Calculated properties

crystal & symmetry & system & theory & remark & result \\
\hline
rucklidgeite (PbBi2Te4) & - & valence-band holes & r2SCAN+SOC & The undoped crystal's own electrons and holes change the coefficient by 10 μV/K or more up to 10¹⁹ per cm³ at 300 K, up to 10²⁰ at 600 K and up to 10²⁰ at 900 K, and the second set's often at heavier doping and lower temperature too. Those values hang on the gap, and on giving electrons and holes the same relaxation time. r2SCAN usually makes a gap too narrow. HSE06 gives these bands a gap of 0.11 eV & Seebeck coefficient at 600 K (doping 1e+21 per cm³) 81 μV/K \\
trigonal In4Sb2S9 & P-3c1 & n-type conduction & HSE06+SOC & - & Seebeck coefficient at 600 K (doping 1e+18 per cm³) -661 μV/K; Seebeck coefficient at 600 K (doping 1e+19 per cm³) -464 μV/K; Seebeck coefficient at 600 K (doping 1e+20 per cm³) -271 μV/K; Seebeck coefficient at 600 K (doping 1e+21 per cm³) -97 μV/K \\
orthorhombic strontium aluminum oxide Sr2Al6O11 & Pnnm & n-type conduction & HSE06+SOC & - & Seebeck coefficient at 600 K (doping 1e+18 per cm³) -476 μV/K; Seebeck coefficient at 600 K (doping 1e+19 per cm³) -281 μV/K; Seebeck coefficient at 600 K (doping 1e+20 per cm³) -110 μV/K \\
pavonite (AgBi3S5) & - & valence-band holes & r2SCAN+SOC & The undoped crystal's own electrons and holes change the coefficient by 10 μV/K or more up to 10¹⁹ per cm³ at 600 K and up to 10²⁰ at 900 K, and the second set's often at heavier doping and lower temperature too. Those values, of which some even have their sign reversed, hang on the gap, and on giving electrons and holes the same relaxation time. r2SCAN usually makes a gap too narrow & Seebeck coefficient at 600 K (doping 1e+18 per cm³) -2 μV/K \\
monoclinic Sr3B6O11F2 & P21 & n-type conduction & r2SCAN+SOC & - & Seebeck coefficient at 600 K (doping 1e+21 per cm³) -39 μV/K \\
SrPd3O4 & Pm-3n & holes & HSE06+SOC & - & Seebeck coefficient at 600 K (doping 1e+18 per cm³) -67 μV/K; Seebeck coefficient at 600 K (doping 1e+19 per cm³) 171 μV/K; Seebeck coefficient at 600 K (doping 1e+20 per cm³) 312 μV/K; Seebeck coefficient at 600 K (doping 1e+21 per cm³) 169 μV/K \\
57R-SiC & R3m & n-type conduction & r2SCAN+SOC & - & Seebeck coefficient at 600 K (doping 1e+18 per cm³) -535 μV/K; Seebeck coefficient at 600 K (doping 1e+19 per cm³) -338 μV/K; Seebeck coefficient at 600 K (doping 1e+20 per cm³) -165 μV/K; Seebeck coefficient at 600 K (doping 1e+21 per cm³) -74 μV/K \\
BaAgBiTe3 & P21/m & electrons & r2SCAN+SOC & The undoped crystal's own electrons and holes change the coefficient by 10 μV/K or more up to 10¹⁹ per cm³ at 600 K and up to 10²⁰ at 900 K, and the second set's often at heavier doping and lower temperature too. Those values hang on the gap, and on giving electrons and holes the same relaxation time. r2SCAN usually makes a gap too narrow. HSE06 gives these bands a gap of 0.54 eV & Seebeck coefficient at 600 K (doping 1e+21 per cm³) -21 μV/K \\
rhombohedral ordered HgTe0.8S0.2 & R3m & n-type conduction & r2SCAN+SOC & The undoped crystal's own electrons and holes change the coefficient by 10 μV/K or more up to 10¹⁹ per cm³ at 300 K, up to 10²⁰ at 600 K and up to 10²⁰ at 900 K, and the second set's often at heavier doping and lower temperature too. Those values hang on the gap, and on giving electrons and holes the same relaxation time. r2SCAN usually makes a gap too narrow & Seebeck coefficient at 600 K (doping 1e+18 per cm³) -9 μV/K \\
BaZnGe & P63/mmc & holes & HSE06+SOC & - & Seebeck coefficient at 600 K (doping 1e+20 per cm³) 2 μV/K \\
monoclinic silver copper zirconium telluride AgCuZrTe3 & C2/m & n-type conduction & r2SCAN+SOC & The undoped crystal's own electrons and holes change the coefficient by 10 μV/K or more up to 10¹⁸ per cm³ at 300 K, up to 10¹⁹ at 600 K and up to 10²⁰ at 900 K, and the second set's often at heavier doping and lower temperature too. Those values, of which some even have their sign reversed, hang on the gap, and on giving electrons and holes the same relaxation time. r2SCAN usually makes a gap too narrow. HSE06 gives these bands a gap of 0.54 eV & Seebeck coefficient at 600 K (doping 1e+18 per cm³) 8 μV/K \\
rhombohedral calcium nickel fluoride CaNiF6 & R-3 & valence-band holes & HSE06+SOC & The holes are so heavy that they may hop rather than move in bands, which the calculation assumes & Seebeck coefficient at 600 K (doping 1e+18 per cm³) 877 μV/K; Seebeck coefficient at 600 K (doping 1e+19 per cm³) 678 μV/K; Seebeck coefficient at 600 K (doping 1e+20 per cm³) 480 μV/K; Seebeck coefficient at 600 K (doping 1e+21 per cm³) 281 μV/K \\